Calculated properties

## rhombohedral Te4O9 in R-3
HSE12 results
calculated largest energy gap near the Fermi level: 3.905 eV
calculated electronic gap between occupied and empty levels: 3.905 eV

## Cu2ZnGeTe4 in I-42m
N12-SX results
remark: doubtful
calculated largest energy gap near the Fermi level: 0.476 eV
calculated electronic gap between occupied and empty levels: 0.476 eV

## rhombohedral NaBiZr2O6 in R3, point defect Sb_Bi, 1 in 4
hybrid DFT (HSE06) results
calculated largest energy gap near the Fermi level: 4.402 eV
calculated electronic gap between occupied and empty levels: 4.402 eV

## AuInTe2 in P21
hybrid DFT (HSE06) results
calculated largest energy gap near the Fermi level: 0.716 eV
calculated electronic gap between occupied and empty levels: 0.716 eV

## Ba8Te4PS15 in Cm
r²SCAN+rVV10 results
remark: doubtful
calculated largest energy gap near the Fermi level: 0.685 eV

## ilmenite-type ZnSiO3 in R-3, Pt substituting for Zn, 12.5% Pt
hybrid DFT (HSE06) results
calculated largest energy gap near the Fermi level: 3.230 eV
calculated electronic gap between occupied and empty levels: 3.230 eV
net μ_spin per cell: 2 Bohr magnetons
maximum spin magnetic moment on a single atom: 1.329 Bohr magnetons

## BiSb3S3Te3, point defect Mg_Bi in a sheet, 1 in 4
DFT-PBEsol results
remark: doubtful: the moment doesn't fit the electron count, so bands are partly filled on this k-mesh
calculated largest energy gap near the Fermi level: 0.593 eV
calculated electronic gap between occupied and empty levels: 0.000 eV

## monoclinic GaAl2PSb2 in Cm, neutral point defect Sb_P, 30-atom cell
hybrid DFT (HSE06) results
remark: doubtful: the k-points may have missed a band edge, or a crossing of bands
calculated largest energy gap near the Fermi level: 1.460 eV
calculated electronic gap between occupied and empty levels: 1.460 eV

## MgSnO2 in Fmm2, Na substituting for Mg (site 1 of 2), 16.7% Na
HSE06+D3(BJ) results
calculated largest energy gap near the Fermi level: 3.338 eV
calculated electronic gap between occupied and empty levels: 0.000 eV

## rhombohedral LiLa2FeO6 in R-3, point defect Pd_Fe, 1 in 4
r²SCAN+rVV10 results
remark: not the ground state
calculated largest energy gap near the Fermi level: 1.190 eV
calculated electronic gap between occupied and empty levels: 0.000 eV

## TiSnS4 in I-4, In substituting for Ti, 1 in 5
DFT (r2SCAN) results
calculated largest energy gap near the Fermi level: 1.390 eV
calculated electronic gap between occupied and empty levels: 0.000 eV

## rutile-like CoC4N6, point defect Fe_Co, 1 in 4
DFT (LDA) results
calculated largest energy gap near the Fermi level: 0.501 eV
calculated electronic gap between occupied and empty levels: 0.501 eV